Calculated properties

1. Pd(001)/Sr-terminated SrMoO3(001) (cubic perovskite type): r2SCAN+rVV10 interfacial work of separation 1.67 J m-2, metal–substrate work of adhesion Wa (not exceeding 2σ_metal) 1.67 J m-2, contact angle (CA) 102 deg, interlayer distance at the interface 2.64 Å
2. monoclinic Bi2Se3O10(100) deposited on orthorhombic Y3GaO6(110): r2SCAN+rVV10 interfacial work of separation 0.68 J m-2, shortest interatomic distance across the interface 1.83 Å, interface dipole Δ 2.03 eV
3. TiAl/GaAs(110): r2SCAN with HSE06 band edges (remark: this method failed a lab check: a barrier's change between two contacts on one III–V crystal; this method failed a lab check: a barrier's change between two nitrides or other such compounds on Si or Ge) Schottky barrier to the conduction band 0.31 eV, Schottky barrier to the valence band 0.92 eV
4. Pd(001) on ZnO(11−20) (wurtzite structure): r2SCAN+rVV10 with HSE06 band edges Schottky barrier to the conduction band 0.51 eV [experimental value: Pd on ZnO: Schottky barrier for electrons 0.701 eV (MSM photodetector contact)]
5. largely disordered LaOs/amorphous HfO2, with 7 interfacial O atoms per nm²: r2SCAN with HSE06 band edges (remark: a learned potential made the glass; doubtful) Schottky barrier to the valence band 4.365 eV
6. crystalline TiZrC2 on amorphous ZrO2 with 2 O/nm² between them: r²SCAN (remark: a learned potential made the glass; this method failed its lab check) EWF 3.466 eV
7. cubic BeSe(110)/tetragonal SrWO4(001) heterostructure: r2SCAN+rVV10 with HSE06 band edges valence band offset (BeSe relative to SrWO4) 3.45 eV, conduction band offset (BeSe relative to SrWO4) 0.83 eV
8. amorphous Si0.9Sc0.1O1.95/GaN interface: dielectric-dependent PBE0 (remark: a learned potential made the glass) calculated band gap of the dielectric 9.126 eV
9. Ba on Si(001): r2SCAN with HSE06 band edges Schottky barrier to the conduction band 0.07 eV, Schottky barrier to the valence band 1.05 eV
10. crystalline AlMo on amorphous HfO2 with 7 O/nm² between them: r²SCAN (remark: a learned potential made the glass) work function of the separated electrode 4.759 eV, unrelaxed W_sep 2.793 J m-2
11. orthorhombic ZnGeN2(100) deposited on monoclinic HgCdO2(100): r2SCAN+rVV10 interfacial work of separation 1.35 J m-2, shortest interatomic distance across the interface 1.82 Å, interface dipole Δ 0.78 eV
12. cubic InSb(110)/tetragonal CdZnTe2(112) [zincblende (110)] heterostructure, lattice match 2: r2SCAN+rVV10 with dielectric-dependent hybrid r2SCAN band edges (remark: not checked against measurements) valence band offset (InSb relative to CdZnTe2) 0.85 eV, conduction band offset (InSb relative to CdZnTe2) -0.89 eV
13. P21/m V2O5(001) on I4/mmm La2O2Te(101): r2SCAN+rVV10 interfacial work of separation 0.89 J m-2, shortest interatomic distance across the interface 2.53 Å, interface dipole Δ 4.01 eV
14. hexagonal Tc(10-10)/cubic ZnGa2O4(100) interface: r2SCAN+rVV10 with HSE06 band edges (remark: this method failed a lab check: a barrier's change between two metals on one substrate) Schottky barrier to the conduction band 1.05 eV, Schottky barrier to the valence band 3.37 eV
15. Bi in place of Si at the interface of NiSi(010) on Si(001), 1.69×10¹⁴ per cm²: r²SCAN (remark: an idealized interface; this method failed its lab check) n-type SBH 0.33 eV, p-type SBH 0.45 eV
16. Li_i at the Si0.75Ge0.25/Si(110) heterointerface, areal density 1.19 × 10¹⁴ cm⁻²: HSE06 (remark: the alloy is an ordered stand-in) energy change on moving from the main interface site to an interstitial site in the bulk of silicon 0.06 eV, ΔE (main interface site → interfacial interstitial site) 0.00 eV, interstitial site energy in the bulk-like region of Si0.75Ge0.25, referenced to the main interfacial site -0.01 eV
17. amorphous Ga0.8Ba0.2O1.4/4H-SiC interface: r2SCAN with hybrid band edges (remark: a learned potential made the glass) ΔEv (barrier for holes) 2.77 eV
18. R-3m Pt2Te3(0001) on Fm-3m Co2FeAl(111): r2SCAN+rVV10 interfacial work of separation 2.58 J m-2, shortest interatomic distance across the interface 2.56 Å, work function of Pt2Te3 minus that of Co2FeAl 0.61 eV
19. orthorhombic Zn2SnO4(101) [spinel (111)] deposited on hexagonal K3Bi(0001): r2SCAN+rVV10 interfacial work of separation 1.39 J m-2, shortest interatomic distance across the interface 2.49 Å, interface dipole Δ 2.17 eV
20. Cd on CdZnTe2(001): r²SCAN interfacial energy 0.44 J m-2
21. MoSSe on PdSe2: r2SCAN+rVV10 with HSE06 band edges (remark: this method failed a lab check: barrier for holes) valence band offset (PdSe2 relative to MoSSe) -0.363 eV
22. CuZn(110) on TiO2(101) (rutile structure): r2SCAN+rVV10 with HSE06 band edges Schottky barrier to the conduction band 0.41 eV
23. W3Hf/amorphous HfO2: r2SCAN with HSE06 band edges (remark: a learned potential made the glass; doubtful) Schottky barrier to the valence band 4.206 eV
24. SiO2(amorphous)/HfO2(largely crystalline) with a layer of PO_x containing 3.6×10¹⁴ cations/cm²: r²SCAN (remark: a learned potential made the glass; this method failed its lab check) Vt shift -0.430 V, thickness increment Δt 2.062 Å, energy difference ΔE per cation relative to the parent oxide crystal -0.818 eV
25. orthorhombic Sb2Se3(100) deposited on rhombohedral BaTiO3(11-20): r2SCAN+rVV10 interfacial work of separation 0.55 J m-2, shortest interatomic distance across the interface 3.01 Å, interface dipole Δ 0.01 eV
26. YB2/ZnO(0001): r2SCAN with HSE06 band edges (remark: this method failed its lab check) Schottky barrier to the conduction band -0.91 eV, Schottky barrier to the valence band 3.41 eV
27. P63/mmc AlTi4N3(0001) on C2/c MgGeO3(110): r2SCAN+rVV10 with HSE06 band edges (remark: this method failed a lab check: a barrier's change between two metals on one substrate) Schottky barrier to the conduction band 1.11 eV, Schottky barrier to the valence band 3.48 eV
28. two-layer Mg2Al2Se5 slab: r2SCAN+rVV10 out-of-plane interlayer force constant per unit area 36.8 GPa/nm, interlayer shear stiffness 9.6 GPa/nm, vdW gap between facing atomic planes 3.353 Å
29. PtSi/InGaAs2(110): r²SCAN interfacial energy 0.76 J m-2
30. cubic InAs(110)/tetragonal AlInAs2(100) [zincblende (110)] heterostructure, lattice match 3: HSE06 (remark: this method missed its lab check) valence band offset (InAs relative to AlInAs2) 0.18 eV, conduction band offset (InAs relative to AlInAs2) -0.95 eV
31. MoTeS/MoSe2 van der Waals heterostructure: r2SCAN+rVV10 with HSE06 band edges (remark: this method failed a lab check: barrier for holes) valence band offset (MoSe2 relative to MoTeS) 0.568 eV
32. ZrSi2/Si(100), with segregated Ti: r2SCAN with HSE06 band edges (remark: this method failed its lab check) Schottky barrier to the conduction band 0.34 eV, Schottky barrier to the valence band 0.78 eV